DFT (r2SCAN) run on Pd9NiSn2 (space group P4/mmm, No. 123) (remark: not the ground state; doubtful) finished: density of states within about 0.4 eV of the Fermi energy = 0.993 states/eV per atom
DFT (r2SCAN) run on D019 trititanium aluminide finished: unit cell dimension a = 5.753 Å, c = 4.623 Å [experimental value: a = 5.77, c = 4.64 Å (DO19)]
mBEEF run on Rb2WClI4Br (space group I4mm) finished: density of states within about 0.4 eV of the Fermi energy = 0.830 states/eV per atom
HISS run on RuFeP4 (space group P2/m, No. 10), (110) face, 9.7 Å thick film finished: electron affinity = 4.89 eV
DFT (r2SCAN) run on Ti3Ta4NbC4 (space group P3m1, No. 156), neutral titanium antisite on the tantalum site (Ti_Ta) (site 3 of 4), 48-atom host supercell finished: average outward displacement of the defect's nearest neighbors = -0.004 Å, maximum host-atom displacement = 0.015 Å
DFT-PBEsol run on TaNbNi (space group Fmmm, No. 69), palladium atom occupying a nickel lattice site (Pd_Ni), site fraction 1/12 finished: density of states within about 0.4 eV of the Fermi energy = 0.977 states/eV per atom
DFT-PBEsol run on Sr4Au2N (space group I4/mmm, No. 139), (001) face, 15.7 Å thick film finished: surface formation energy = 0.40 J/m2
DFT-PBEsol run on HfTa2AlC2 (space group P6_3/mmc, No. 194) finished: compression modulus = 215 GPa
DFT (LDA) run on SrCaPtAu (space group F-43m), (110) surface, 10.2 Å film (remark: doubtful) finished: density of states within about 0.2 eV of the Fermi energy = 0.464 states/eV per atom
HSE03 run on Mn3B4 (space group Immm), (100) surface, 7.3 Å film (remark: doubtful) finished: workfunction = 4.31 eV
hybrid DFT (HSE06) run on Ba3Sn8Bi (space group P3m1), Pb substituting for Sn (next to 6 Sn), 4.17% Pb finished: density of states within about 0.4 eV of the Fermi energy = 0.375 states/eV per atom
SevenNet-l3i5 (machine-learned potential) run on Ag2La4HgSn (space group Pmmm), Sb substituting for Sn, 1 in 4 finished: energy of substitution = -0.56 eV
DFT (r2SCAN) run on BaZn2Bi2 (space group P-3m1, No. 164) finished: unit cell dimension a = 4.709 Å, c = 8.111 Å
hybrid DFT (HSE06) run on ZrCo3B2 (space group P6/mmm, No. 191) finished: density of states within about 0.4 eV of the Fermi energy = 0.343 states/eV per atom
DFT (r2SCAN) run on La3Pt3Ni (space group Imm2, No. 44), (100) face, 10.1 Å thick film finished: surface formation energy = 1.18 J/m2
DFT (r2SCAN) run on LiMgAs (space group F-43m) finished: shear modulus (VRH average) = 40.57 GPa, Hill Young's modulus E_H = 95.96 GPa, C11 = 102.7 GPa, C12 = 24.27 GPa, C44 = 41.52 GPa, VRH Poisson's ratio = 0.183
r²SCAN+SOC run on ScZrSi (space group P4/nmm, No. 129), neutral scandium antisite on the zirconium site (Sc_Zr), supercell size: 24 atoms, reference: pure elements finished: energy of formation = 0.02 eV
WC run on In6P2As3Sb (space group P2/m, No. 10), neutral vacant phosphorus site (Va_P), 24-atom host supercell finished: density of states within about 0.4 eV of the Fermi energy = 0.369 states/eV per atom
hybrid DFT (HSE06) run on InGaO2 (space group R-3m, No. 166), (11-20) face, 4.5 Å thick film (remark: doubtful) finished: calculated E_g (direct) = 0.231 eV
DFT-PBEsol run on Fe3Co3Pt2Ni2 (space group P4mm, No. 99), neutral vacant iron site (Va_Fe) (site 2 of 3), 40-atom host supercell finished: average outward displacement of the defect's nearest neighbors = -0.061 Å, maximum host-atom displacement = 0.216 Å
DFT-PBEsol run on chalcopyrite copper indium sulfide, titanium atom occupying a copper lattice site (Ti_Cu), 25% Ti substitution (remark: doubtful: the moment doesn't fit the electron count, so bands are partly filled on this k-mesh) finished: net μ_spin per cell = 1.356 μB, maximum local spin moment = 0.744 μB
mBEEF run on Fe2CrCSn (space group P4/mmm, No. 123), neutral iron antisite on the chromium site (Fe_Cr), 30-atom host supercell finished: density of states within about 0.4 eV of the Fermi energy = 0.636 states/eV per atom, spin polarisation in the vicinity of the Fermi level = -24.37 %, net μ_spin per cell = 39.52 μB, maximum local spin moment = 2.801 μB
hybrid DFT (HSE06) run on Mg2CdZn2Se5 (space group R3m, No. 160) finished: ΔH_f = -1.05 eV per atom
DFT (LDA) run on Ti3Pt (space group Pm-3n, No. 223), iridium atom occupying a platinum lattice site (Ir_Pt), site fraction 1/8 (remark: doubtful: it includes the strain energy of another functional's geometry) finished: energy of substitution = 0.37 eV
DFT-PBEsol run on Zr3GeO8 (space group P-43m, No. 215) finished: Θ_D (elastic) = 599.9 K
DFT (r2SCAN) run on InAl3P2As2 (space group P-4m2, No. 115), neutral vacant aluminum site (Va_Al) (next to 4 P), supercell size: 32 atoms, reference: pure elements finished: energy of formation = 5.21 eV
HISS run on CdZn2S2Te (space group P3m1, No. 156), (11-20) face, 8.1 Å thick film (remark: doubtful: it includes the strain energy of another functional's geometry) finished: surface formation energy = 0.31 J/m2
hybrid DFT (HSE06) run on Mg3Sc4Hf (space group P4/mmm, No. 123), (110) face, 9.1 Å thick film finished: density of states within about 0.2 eV of the Fermi energy = 0.773 states/eV per atom
DFT (r2SCAN) run on Ti4As3 (space group I-43d), Si substituting for As, 1 in 12 finished: density of states within about 0.4 eV of the Fermi energy = 0.735 states/eV per atom
DFT (LDA) run on stannite Cu2HgSnTe4, bromine atom occupying a tellurium lattice site (Br_Te), site fraction 1/16 finished: calculated energy of the lowest unoccupied state relative to the highest occupied state = 0.000 eV
evGW0@r²SCAN run on fluorite calcium fluoride finished: calculated largest eigenvalue gap in the neighborhood of the Fermi level = 11.09 eV, calculated energy of the lowest unoccupied state relative to the highest occupied state = 11.09 eV [experimental value: band gap 12.0 eV (approximate value)]
DFT (r2SCAN) run on Ti6N5 (space group C2/m, No. 12), (110) face, 12.8 Å thick film finished: workfunction = 3.29 eV